a Ga vacancy near the interface of SiO2 on GaN(1-100), 4.3 Å into the GaN from interface 2, at a site bonded to 4 N by HSE06 hybrid DFT (remark: one site in one model; the defect moves or rebonds away from this site; not converged with the cell's size; this method missed its lab check) -> energy of the +3/0 transition level relative to the valence-band edge of GaN 0.98 eV, E_CBM(GaN) − ε(+3/0) 2.23 eV, +3/0 trap level above the valence band edge of amorphous SiO₂ 2.25 eV, depth of the (+3/0) defect level below the conduction band edge of amorphous SiO₂ 5.22 eV
Ru₂Al₃ in I4/mmm, free-standing (110) slab, 0.87 nm thick,, 4 atomic layers, 300 K, current along [1-1-1] by PBEsol + non-self-consistent spin-orbit coupling on rescaled r2SCAN geometries (remark: not checked against measurements) -> ballistic conductance per unit width at E − E_F = -0.2 eV 5.11 G₀/nm, ballistic conductance per unit width at E − E_F = -0.1 eV 4.84 G₀/nm, ballistic conductance per unit width at E − E_F = +0.1 eV 4.74 G₀/nm, ballistic conductance per unit width at E − E_F = +0.2 eV 4.32 G₀/nm
In-Ga-O in the amorphous phase (In:Ga at. ratio 2:1), O atom (bonded to 3 Ga; 3.58 Å from the defect) at interstitial H (charge -1; as a hydroxyl; nearest metals Ga at 2.3 Å, In at 2.4 Å, In at 2.5 Å, In at 2.7 Å and In at 2.8 Å) by r2SCAN meta-GGA (remark: such values missed their lab check; a learned potential made the glass; it may ionize in a larger cell; metals trap two of the electrons, and in HSE06 such forms are almost never as stable as charge +1) -> ¹⁷O QCC (C_Q) 5.93 MHz, asymmetry parameter η of the electric field gradient tensor 0.34
Ga-Zn-O in the amorphous phase (Ga:Zn at. ratio 1:1), O atom (bonded to 4 Zn; 3.72 Å from the defect) at interstitial H (charge +1; as a hydroxyl; nearest metals Zn at 2.4 Å, Zn at 2.5 Å, Zn at 2.5 Å, Ga at 3.0 Å and Zn at 3.0 Å) by r2SCAN meta-GGA (remark: such values missed their lab check; a learned potential made the glass) -> ¹⁷O QCC (C_Q) 1.57 MHz, asymmetry parameter η of the electric field gradient tensor 0.82
CH₃NH(ads) → CH₂NH(ads) + H(ads) on tetragonal MoSi₂(110) (Mo/Si termination) by rev-vdW-DF2 (remark: this method missed its lab check) -> activation energy (E_a) relative to the adsorbed reactant state 0.92 eV
monoclinic HfO2 in P21/c, Mg on Hf's site next to N on O's site, charge 0, spin 1/2, on the O site with 3 Hf at a mean 2.08 Å, about C1 symmetry, nucleus: Hf with 7 O at 2.05 to 2.25 Å, 3.02 Å from the atom with the most spin by DD-PBE0 on HSE06 geometries (remark: the isotropic part lacks core polarization) -> isotropic component of the ¹⁷⁷Hf hyperfine tensor 22.1 MHz, ¹⁷⁷Hf anisotropic hyperfine parameter b (A∥ = a + 2b) 2.29 MHz
interstitial Rh in amorphous Al₃O₃N, charge 0, mean over cells by HSE06 on r2SCAN geometries (remark: not checked against measurements; a learned potential made the glass) -> migration barrier over 10 Å from the lowest-energy site 2.00 eV
Ga-Zn-O in the amorphous phase (Ga:Zn at. ratio 2:1), O atom (neighbours Ga at 1.83 Å (which has 4 O), Ga at 1.89 Å (4 O), Ga at 1.91 Å (5 O)), defect-free, quenched sample 7, 1 eV broadening, energy scale calibrated to ZnO's measured peak by r2SCAN with half a core hole (remark: not checked against measurements; a learned potential made the glass) -> O K-edge XAS peak cross-section (1st of 2 peaks) 1.30 Mb, X-ray absorption cross-section σ at the 2nd of 2 O K-edge peaks 1.00 Mb
gaseous Zr(OH)2, name: dihydroxozirconium by binary-encounter-Bethe (BEB) theory on G0W0 levels//ωB97X-D3(BJ) (remark: not checked against measurements; a ground state's spin is unsure) -> peak electron-impact total ionization cross section (TICS) 10.3 Å², electron energy E_max at peak ionization cross section 72 eV
H–Si(100)(2×1) with one Si–H bond per dimer atom, band of the bend of SiH bonded to three Si (8 modes per cell) at the reacting site after the step Si-H* + Hf(MeCp)2Me(OMe) → Si-Hf(MeCp)2(OMe)* + CH4, 1.2 nm² cell by r2SCAN+rVV10 (remark: the product may have lower forms) -> ν̃_harm of the band's lowest-wavenumber component 594 cm^-1, harmonic wavenumber of the highest mode in the band 693 cm^-1
fluorinated (010)-oriented beta-phase Ga₂O₃, fluorine areal density 11.6×10¹⁴ cm⁻², ligand transfer F* + TiBr4 → Br* + TiFBr3, which hands Br to a top Ga atom (originally bonded to 3 F and 2 O), 1.37 nm² cell by RPBE//r2SCAN+rVV10 (remark: not checked against measurements; the surface is metastable, as it has a lower form) -> adsorption energy of the reactant in the initial state, negative when bound 0.07 eV, reaction energy at infinite separation of both reactants and products -0.60 eV, final-state energy before desorption, relative to the separated reactants 0.23 eV, desorption energy (E_des) of the gas-phase product -0.83 eV
Co(acac)2 adsorbed on Co/Si-terminated CoSi(100) precovered with 2.6 N(CH3)2 per nm², 1.56 nm² cell, acac: acetylacetonate by optB88-vdW//rev-vdW-DF2 (remark: the same calculation in rev-vdW-DF2 missed its lab check on clean surfaces) -> adsorption energy E_ads (negative = bound) -1.50 eV, change in adsorption energy relative to the clean surface (positive = weaker binding) 1.53 eV
ordered Ga₀.₅Al₀.₅Sb in P-4m2, Sc substituting for Ga, an ordered alloy by DD-RSH-CAM -> only stable charge state 0.00 e
alpha-beryllium oxide, B substituting for Be, net spin 1 μB at charge 0 and 0 μB at charge -1 by HISS (remark: one charge is never the lowest (negative U); such values missed their lab check) -> E_em for electron capture at q = 0 (vertical, if radiative) 0.69 eV, vertical excitation energy from the defect level to the CBM, initial charge state -1 6.04 eV, vertical photoluminescence energy for hole capture at charge -1 4.80 eV, vertical valence-band-to-defect transition energy, initial charge 0 10.15 eV
boron nitride (BN) in F-43m, B primary knock-on atom (PKA), bonded to 4 N, 184-atom cell at 0 K, kicked along [-1 0.15 0.55], 46° from pointing at a bonded neighbour, on a line that passes 0.7 Å from the N atom 2.9 Å ahead by r2SCAN molecular dynamics -> maximum excursion d_max of the primary knock-on atom (PKA) following a recoil of 11.9 eV 1.29 Å, maximum excursion d_max of the primary knock-on atom (PKA) following a recoil of 14.3 eV 1.50 Å, maximum excursion d_max of the primary knock-on atom (PKA) following a recoil of 17.2 eV 1.69 Å, maximum excursion d_max of the primary knock-on atom (PKA) following a recoil of 20.6 eV 1.83 Å, maximum excursion d_max of the primary knock-on atom (PKA) following a recoil of 24.8 eV 1.94 Å, maximum excursion d_max of the primary knock-on atom (PKA) following a recoil of 29.7 eV 2.03 Å
aluminum arsenide (AlAs), As vacancy, net spin 0 μB at charge +3 and 1 μB at charge +2 by DD-r2SCAN (remark: one charge is never the lowest (negative U); such values missed their lab check) -> emission bandwidth at 0 K for electron capture by a center of charge +3 0.18 eV